With LDA, we obtain for the Zr5Ni2(100) surface in C2/c (7.6-Å-thick slab) a DOS near E_F (about ±0.2 eV) of 1.101 states/eV per atom. Calculations on the BaRh2In(11-20) surface in R-3m (6.9-Å-thick slab) with r²SCAN yield a DOS near E_F (about ±0.2 eV) of 0.575 states/eV per atom.